Simulation summary

Task: estimate the DFT-PBE result for MnGeO4 [Cmmm] (+2% (001) biaxial strain, out-of-plane dimension fixed).
Answer: average nearest-neighbor distance ⟨dNN⟩ 1.901 Å, minimum first-shell coordination distance d_min of Ge 1.901 Å and maximum first-shell bond length around germanium 2.003 Å